Relaxed structures from a DFT study of the gas-phase insertion WH2Cp2 + SiHCl → WH(SiH2Cl)Cp2

They can include metastable forms and fragments. Learned potentials proposed many of the starting structures.

A free molecule (10 C, 1 Cl, 13 H, 1 Si and 1 W atoms, singlet), relaxed in ωB97X-D3(BJ):
26
pbc="F F F"
W -0.145 0.172 -0.11
C 1.058 0.767 -1.996
H 1.497 1.755 -2.115
C 1.715 -0.36 -1.429
H 2.747 -0.398 -1.085
C 0.806 -1.452 -1.417
H 1.028 -2.455 -1.059
C -0.417 -0.992 -2.009
H -1.296 -1.603 -2.197
C -0.273 0.395 -2.361
H -0.995 1.017 -2.886
C -0.711 -0.122 2.144
H -0.009 -0.136 2.976
C -1.116 -1.259 1.395
H -0.772 -2.279 1.559
C -2.086 -0.813 0.439
H -2.631 -1.451 -0.254
C -2.259 0.608 0.575
H -2.971 1.236 0.044
C -1.398 1.016 1.64
H -1.274 2.035 2.003
H 0.147 1.856 -0.03
Si 1.879 0.667 1.228
H 2.981 1.366 0.507
H 1.663 1.492 2.452
Cl 2.832 -1.061 1.985

The reactants' complex (10 C, 1 Cl, 13 H, 1 Si and 1 W atoms, singlet), relaxed in ωB97X-D3(BJ):
26
pbc="F F F"
W 0.029 0.165 0.137
C 0.553 2.172 -0.981
H 0.365 3.155 -0.554
C -0.361 1.416 -1.754
H -1.371 1.714 -2.026
C 0.252 0.167 -2.116
H -0.173 -0.586 -2.777
C 1.552 0.168 -1.519
H 2.296 -0.62 -1.619
C 1.729 1.401 -0.804
H 2.614 1.704 -0.246
C -0.117 -0.284 2.433
H -0.576 0.399 3.144
C -0.78 -1.326 1.742
H -1.843 -1.555 1.818
C 0.153 -1.991 0.891
H -0.068 -2.843 0.252
C 1.413 -1.336 1.068
H 2.351 -1.624 0.597
C 1.246 -0.261 2.008
H 2.021 0.401 2.389
H -0.535 1.506 0.992
H -1.713 0.231 -0.023
Si -2.379 -1.272 -0.876
H -3.399 -0.906 0.205
Cl -3.258 0.004 -2.383
